DFT results

- WTiC2 (R-3m), (10-10) surface, 4.4 Å film: r²SCAN E_vac − E_F 4.58 eV
- zinc-blende BP (F-43m), (110) surface, 6.4 Å film: r2SCAN+D3(BJ) CBM depth below vacuum 5.10 eV
- TaSn₂GeO₈ (I-42m, No. 121): PBE calculated band gap 0.00 eV
- YLuO3 (P3m1), (11-20) surface, 5.4 Å film: PBEsol specific surface energy 1.67 J/m^2
- Mg₄SiGe (P4/mmm, No. 123): r²SCAN modulus of rigidity (Hill average) 50.88 GPa, VRH-averaged elastic modulus E 118.2 GPa, ν (Hill average) 0.161, longitudinal sound velocity v_l (polycrystalline) 6.997 km s⁻¹, transverse wave speed c_T in a polycrystalline solid 4.447 km s⁻¹, Debye temperature from elastic wave velocities 525.2 K
- Ga₂AlAs₂Sb (P3m1, No. 156), point defect Sn_{Al}, site fraction 1/4: r²SCAN substitution energy 1.55 eV
- BiSb₃S₃Te₃ (Cm, No. 8), 2D sheet, 1L: PBEsol+D3 (remark: doubtful) IP 5.16 eV
- Cd3SeS2 (Cmc21), (110) surface, 18.8 Å film: Stillinger-Weber (force field) specific surface energy 0.86 J/m^2
- PtSTe (P6₃mc, No. 186), 2D sheet, 3-layer slab: PBE+D3(BJ) D(E) averaged from about 0.2 eV below to about 0.2 eV above E_F 0.599 states/eV per atom
- Li2ClBr (P4/mmm), (110) surface, 5.3 Å film: TPSS (remark: doubtful: it includes the strain energy of another functional's geometry) specific surface energy 0.07 J/m^2
- BaCoMnGe₂ (Fdd2, No. 43), (010) face, thickness t = 10.6 Å: PBE (remark: doubtful) net spin moment 0.52 μB/atom
- SnPtS₂Se₂ (P2/m, No. 10), 2D sheet, 1L: vdW-DF IP 6.15 eV
- Pd, (001) film, about 10 Å thick, with Cu for the outermost Pd: LDA D(E) averaged from about 0.2 eV below to about 0.2 eV above E_F 1.221 states/eV per atom
- In₂Ga₃AlAs₆ (Pm, No. 6), point defect Cd_{Ga} (site 1 of 3), site fraction 1/6: optB86b-vdW (remark: doubtful: it includes the strain energy of another functional's geometry) substitution energy 1.06 eV
- Y₂O₂Se (yttrium oxyselenide) (P-3m1, No. 164), neutral point defect V_{O}, 30-atom supercell, elemental reference states: PBE defect formation energy 6.16 eV
- Zn₃CdSSeTe₂ (Pmm2, No. 25): PBE mean atomic volume 27.1 A^3/atom